Calculated properties

We ran DFT-r2SCAN on Ni6In2SnSb(11-20) surface in P-6m2 (4.1 Å thick) and found that its surface formation energy is 1.14 J m-2.